Computed values

formula	space group	functional	longitudinal sound speed of a polycrystal [km/s]	shear sound speed of a polycrystal [km/s]	Debye temperature from the elastic constants [K]
cubic lead magnesium selenide (PbMg26Se27)	Fm-3m, No. 225	r²SCAN, from the elastic constants	5.33	3.18	381
orthorhombic titanium nickel boride (TiNi2B4)	Immm, No. 71	r²SCAN, from the elastic constants	9.02	5.31	866
CeMgN2	R-3m	r²SCAN, from the elastic constants	6.15	3.22	437
rhombohedral scandium tantalum carbide (ScTaC2)	R-3m, No. 166	r²SCAN+rVV10, from the elastic constants	7.51	4.63	671
monoclinic barium lanthanum manganese oxide (Ba16LaMn7O32)	C2/m, No. 12	r²SCAN+U, from the elastic constants	5.14	2.83	377
cubic magnesium cadmium beryllium selenide (MgCd24Be7Se32)	P-43m, No. 215	r²SCAN+rVV10, from the elastic constants	3.95	1.89	214
monoclinic vanadium telluride (V5Te4)	C2/m, No. 12	r²SCAN+rVV10, from the elastic constants	3.93	2.31	268
Ti4TaAl3	P4/mmm	r²SCAN, from the elastic constants	5.88	2.99	400